DFT results

1. Ag2MgGeS4 (#121): r²SCAN mean electron effective mass 0.22 m_e
2. Au2BaSiS3Se (#1): GGA-PBEsol mean electron effective mass 0.30 m_e